Calculated properties

compound & symmetry & functional & result \\
\hline
Li6PO5Br & F-43m & LDA & mean atomic volume 10.3 Å3/atom \\
intermetallic Y2Ni2Zn & Immm, no. 71 & vdW-DF2 & density of states within about 0.2 eV of the Fermi energy 0.708 states/eV per atom \\